First-principles data

Q: What does r²SCAN+rVV10 give for a shorted capacitor of polar (Pca21) Hf0.5Zr0.5O2 (111) between Pt(111) electrodes (6 cation planes thick, ordered alloy, fcc Pt strained to fit the film, abrupt single-domain model, polarization counted from cubic fluorite, with 1/2 O removed and 1/2 N added for each outermost cation at its top interface, polarized toward the top interface, at the interface that the polarization points toward) (remark: not checked against measurements; an electrode reconstructed)?
A: The density of atomic contacts across the interface between film-side N and electrode-side Pt is 8.8 per nm², the min. contact length (film N to electrode Pt) is 2.07 Å, the mean interfacial bond length between film N and electrode Pt is 2.09 Å, the density of atomic contacts across the interface between film-side O and electrode-side Pt is 2.2 per nm², the min. contact length (film O to electrode Pt) is 2.08 Å and the mean interfacial bond length between film O and electrode Pt is 2.08 Å.